the study of a defect (r2SCAN, against HSE06's band edges) run on NaW2O9As (space group P2_12_12_1), N incorporated on the O sublattice finished: peak energy of the acceptor's emission = 0.33 eV